Calculated properties

Cs₂BaNpO₅ (Immm) by DFT (r2SCAN) → electron effective mass m* 3.90 mₑ
RbMnGeBr5 (C2/c) by r²SCAN+U+rVV10 → electron effective mass m* 1.30 mₑ
Ce₂(CN₂)NBr (Cmmm) by DFT (r2SCAN) → electron effective mass m* 1.20 mₑ
AgZrGe₂O₇ (C2) by DFT (r2SCAN) → electron effective mass m* 8.80 mₑ
CsGdMnSe₃ (Cmcm) by r²SCAN+rVV10 → electron effective mass m* 3.40 mₑ
CsCoScCl₆ (C2) by r²SCAN+U+rVV10 → electron effective mass m* 24.00 mₑ
KBaVF₆ (P3m1) by r²SCAN+U → electron effective mass m* 39.00 mₑ
Hf(SeO₄)₂ (P3̄m1) by r²SCAN+rVV10 → electron effective mass m* 0.58 mₑ
AgAuI2Cl2 (C2/c) by r²SCAN+rVV10 → electron effective mass m* 1.20 mₑ
TlHgCoCl₅ (C2/c) by r²SCAN+U+rVV10 → electron effective mass m* 2.00 mₑ
RbUSbO₆ (Imma) by DFT (r2SCAN) → electron effective mass m* 30.00 mₑ
α-LiFeO2-type LiInO₂ by DFT (r2SCAN) → electron effective mass m* 0.31 mₑ
TlSrF₅ (C2/c) by DFT (r2SCAN) → electron effective mass m* 0.78 mₑ
Li₄VBr₆F (Cm) by r²SCAN+U+rVV10 → electron effective mass m* 26.00 mₑ
PuMnBe₂H₈ (P3̄1m) by DFT (r2SCAN) → electron effective mass m* 17.00 mₑ
KFe₂Br₈ (C2/m) by r²SCAN+U+rVV10 → electron effective mass m* 12.00 mₑ
Rb2N2F (C2/m) by DFT (r2SCAN) → electron effective mass m* 1.80 mₑ
C₅H₆O₄S₃ (C2/c) by r²SCAN+rVV10 → electron effective mass m* 2.70 mₑ
K₂Np₂VS₆ (C2/m) by r²SCAN+rVV10 → electron effective mass m* 11.00 mₑ
Cs₆ZnS₄ (P6₃mc) by r²SCAN+rVV10 → electron effective mass m* 0.51 mₑ
Cs₂GaF₅ (P4/mmm) by DFT (r2SCAN) → electron effective mass m* 0.57 mₑ
La₂ZnCoO₆ (R3̄) by r²SCAN+U → electron effective mass m* 1.40 mₑ
Ag₂PbSeS (I4cm) by r²SCAN+rVV10 → electron effective mass m* 0.20 mₑ
Rb₂ZrTe₃O₁₂ (R3̄m) by DFT (r2SCAN) → electron effective mass m* 0.50 mₑ
C₁₈H₄₈Si₄Sn (R3) by r²SCAN+rVV10 → electron effective mass m* 0.97 mₑ
Tl₂CdSnO₆ (R3) by DFT (r2SCAN) → electron effective mass m* 0.13 mₑ
MnTcBr6 (P-31m) by r²SCAN+U+rVV10 → electron effective mass m* 5.80 mₑ
OsC₃O₃I₂ (C2/m) by r²SCAN+rVV10 → electron effective mass m* 3.70 mₑ
Ag2NiF4 (Pbam) by r²SCAN+U → electron effective mass m* 0.53 mₑ
Fr₃YF₇ (Cm) by DFT (r2SCAN) → electron effective mass m* 5.70 mₑ
SrSnVF₆ (P3̄1c) by r²SCAN+U → electron effective mass m* 1.00 mₑ
C₁₃H₁₃NO₆ (P1̄) by r²SCAN+rVV10 → electron effective mass m* 7.50 mₑ